DFT results

Within DFT (r2SCAN), K2TaNbO6 (Imm2) (+1% biaxial strain in the (010) plane) (remark: without LO-TO splitting) is found to have a highest zone-center phonon frequency of 906 cm⁻¹.
WPt2 (Immm) (+3% biaxial strain in the (001) plane, other dimensions held) was studied in PET-OMAD-S (machine-learned potential) (remark: without LO-TO splitting), where its highest zone-center phonon frequency equals 178 cm⁻¹.
Na2AgCl3 (Immm) (-1% biaxial strain in the (001) plane) was studied in PBEsol+D3(BJ) (remark: without LO-TO splitting), where its highest zone-center phonon frequency equals 250 cm⁻¹.
CdSn2Pb3Te6 (C2/m) was studied in MACE-MPA-0 (machine-learned potential) (remark: without LO-TO splitting), where its highest zone-center phonon frequency equals 107 cm⁻¹.
VCsOBrCl3 (P1) was studied in DFT (r2SCAN) (remark: without LO-TO splitting), where its highest zone-center phonon frequency equals 1064 cm⁻¹.
CdAg2GeS4 (I-42m) (uniaxial strain ε = -2% along [100]) was studied in PET-OMat-S (machine-learned potential) (remark: without LO-TO splitting), where its highest zone-center phonon frequency equals 348 cm⁻¹.
GaTa8 (I4/mmm) was studied in DFT-PBEsol (remark: without LO-TO splitting), where its highest zone-center phonon frequency equals 187 cm⁻¹.
Mo2VHf2 (R-3m) was studied in hybrid DFT (HSE06) (remark: without LO-TO splitting), where its highest zone-center phonon frequency equals 233 cm⁻¹.